Computed values

r2SCAN meta-GGA gives an O atom (bonded to 1 In, 1 Ga and 1 Zn at 1.79 to 2.03 Å) in amorphous 4:2:3 indium-gallium-zinc oxide (quenched, defect-free, sample ID 4) (remark: such values missed their lab check; a learned potential made the glass) a ¹⁷O quadrupole coupling constant (C_Q) of 3.56 MHz and an EFG asymmetry parameter η of 0.19.
r2SCAN+rVV10 gives the band of the rock of CH3 bonded to N (the 3rd highest in wavenumber of 3 such; 2 modes per cell) at the reacting site after the step O-H* + Mo(NtBu)2(NMe2)2 → O-Mo(NtBu)2(NMe2)* + HNMe2 on alpha-cristobalite SiO₂ (101) surface carrying 4.9 × 10¹⁴ single silanols/cm² (1.6 nm² supercell) (remark: such values missed their lab check in r2SCAN+rVV10; the product may have lower forms) a lowest harmonic frequency in the band of 1061 cm⁻¹, a harmonic wavenumber of the highest mode in the band of 1093 cm⁻¹, a harmonic wavenumber ν̃ probed by a surface-normal electric field of 1062 cm⁻¹ and an infrared absorption wavenumber (harmonic approx., in-plane field) of 1077 cm⁻¹.
LAK on r2SCAN geometries predicts that an O atom (neighbours Ga at 1.81 Å (which has 4 O), Zn at 1.92 Å (4 O), In at 2.17 Å (4 O); 3.32 Å from the defect) at an O vacancy (charge 0; the missing O was bonded to 2 In and 1 Ga; nearest metals In at 1.5 Å, Ga at 1.7 Å, In at 2.5 Å, Zn at 3.2 Å and In at 3.5 Å) in amorphous InGaZnO4 of low density (5.53 g/cm³) (remark: such values missed their lab check; a learned potential made the glass) has a ¹⁷O quadrupole coupling constant (C_Q) of 3.84 MHz and an EFG asymmetry parameter η of 0.85.
HISS predicts that the oxygen vacancy after F addition in the near-interface region of Al₂O₃ (amorphous) on In₂O₃(001) (bixbyite) (0.1 Å deep in a-Al₂O₃, measured from interface 1) (remark: one site in one model; a nearby site is lower; a lower state of another sort isn't counted; a lower structure may be missing; not checked against measurements) has an energy gained by binding a free F atom with the Fermi level at the top of the valence band of bixbyite In₂O₃ of 2.47 eV and a binding energy with respect to free atomic fluorine for a mid-gap Fermi level in bixbyite-type In₂O₃ (positive means favourable) of 4.24 eV.
transition-state theory on RPBE with r2SCAN+rVV10's prefactor gives a single platinum adatom on Pt(111) under a 1.5% biaxial compressive strain (remark: not checked against measurements) a Γ_hop per path in the easiest direction at 25 °C of 2.4e+07 s⁻¹, a Γ_hop per path in the easiest direction at 100 °C of 2.4e+08 s⁻¹, a Γ_hop per path in the easiest direction at 250 °C of 3.2e+09 s⁻¹ and a Γ_hop per path in the easiest direction at 400 °C of 1.4e+10 s⁻¹.
r2SCAN + spin-orbit coupling + Boltzmann transport with a constant relaxation time gives Lu4Ru7Ge6 in Im-3m (r2SCAN structure) (remark: the same calculation in r2SCAN missed its lab check on Hall coefficients for a constant mean free path; the mean Hall coefficient's sign depends on the scattering that is assumed) an ordinary Hall coefficient R_0 in the weak-field limit at 295 K (negative for electron-like carriers) of -10.6 ×10⁻¹⁰ m³/C.
RPBE//rev-vdW-DF2 gives the reaction Co(iPr-dad)2(g) + 2/3 Si3H8(g) → CoSi2(s) + 8/3 CH3CCH(g) + 2 CH3CN(g) + C2H4(g) + 2 HCN(g) + 22/3 H2(g) (iPr-dad: 1,4-diisopropyl-1,4-diazabutadiene) (remark: this method missed its lab check, putting depositions too far uphill) a reaction energy (electronic) of 8.04 eV, a thermodynamic driving force as ΔG of reaction at 200 °C, each gas at 1 bar of -3.00 eV, a thermodynamic driving force as ΔG of reaction at 300 °C, each gas at 1 bar of -4.93 eV and a thermodynamic driving force as ΔG of reaction at 400 °C, each gas at 1 bar of -6.87 eV.
scalar-relativistic MP2 predicts that the Sr–Cd pair (neutral atoms, isolated) (head-on approach along the lowest potential curve found, at the stated c.m. energy) (remark: not checked against measurements; less sure, as one determinant describes the pair poorly) has a minimum approach distance at an energy of 30 eV of 1.508 Å.
r2SCAN-D4//ωB97X-D3(BJ) gives the gas-phase ligand exchange Rh(C2H4)2Cp + AlCl3 → Rh(C2H4)2Cl + AlCpCl2 (remark: not checked against measurements; a lower saddle may exist) a TS enthalpy at 298 K relative to separated reactants (singlet pathway, step 1 of 2) of -10.3 kJ/mol.
RPBE//r2SCAN+rVV10 gives the reaction CH3* + H* → CH4(g) (recombinative desorption) at two neighbouring top atoms (Ga-CH3 and Ga-H) on otherwise hydrogen-passivated GaN(0001) with an in-plane strain of −3.0% (three-quarters of the surface atoms H-terminated, A = 0.99 nm² per cell) (remark: not checked against measurements) a reaction energy including product desorption of 1.40 eV, an energy of reaction to the adsorbed products (desorption not included) of 1.75 eV and a ΔE_des of the gaseous product of -0.35 eV.
r2SCAN meta-GGA gives an O atom (neighbours Ga at 1.85 Å (which has 4 O), Ga at 1.89 Å (5 O), Ga at 2.04 Å (5 O); 2.37 Å from the defect) at an O vacancy (charge +2; the missing O was bonded to 3 Ga; nearest metals Ga at 2.1 Å, Ga at 2.1 Å, Ga at 2.3 Å, Ga at 2.7 Å and Ga at 3.1 Å) in non-crystalline Ga₂O₃ (remark: such values missed their lab check; a learned potential made the glass) a ¹⁷O quadrupole coupling constant (C_Q) of 6.65 MHz and an EFG asymmetry parameter η of 0.40.
r2SCAN+rVV10 gives an F atom (in F5W; bonded to W; F-W 1.90 Å; one of 4 alike) of the adsorbed product of the step N-H* + WF6 → N-WF5* + HF on (0001) surface of β-Si₃N₄ with NH₂ and NH coverages of 6.0 and 6.0 nm⁻² (surface coverage 0.67 nm⁻²) (remark: the product may have lower forms) a Δz above the uppermost heavy atom of the adsorbate-free surface of 1.6 Å.